r²SCAN predicts that Mn segregant at the Σ11 (113)[1-10] STGB in fcc Rh (solute replacing Rh at 2.3 Å from the GB plane, coverage of 1 atom per 0.84 nm²) (remark: this method missed its lab check) has a segregation energy from a substitutional site in bulk Rh (negative if bound) of 0.01 eV.